{"formula": "Sb2SnSe5", "sg": "P1", "xc": "optB88-vdW", "remark": "doubtful: it includes the strain energy of another functional's geometry", "formation energy per atom [eV per atom]": -0.18}
{"formula": "CaAgAsO4", "sg": "Cmcm", "xc": "DFT (r2SCAN)", "formation energy per atom [eV per atom]": -1.84}
{"formula": "MoNi5", "sg": "P-62m", "xc": "vdW-DF-cx", "formation energy per atom [eV per atom]": -0.06}
{"formula": "BaZnGa", "sg": "Imm2", "xc": "DFT (r2SCAN)", "formation energy per atom [eV per atom]": -0.37}
{"formula": "ordered CdS0.25Se0.25Te0.5", "sg": "P3m1", "xc": "DFT (PBEsol)", "formation energy per atom [eV per atom]": -0.46}
{"formula": "ordered Ba0.5Sr0.5Cu2O3", "sg": "C2/m", "xc": "hybrid DFT (HSE06)", "formation energy per atom [eV per atom]": -1.22}
{"formula": "Pb3Sn3S4Se2", "sg": "P3m1", "xc": "PET-OMat-S (machine-learned potential)", "formation energy per atom [eV per atom]": -0.49}
{"formula": "ordered KAuSe0.5S0.5", "sg": "Pmc21", "xc": "DFT (PBEsol)", "formation energy per atom [eV per atom]": -0.70}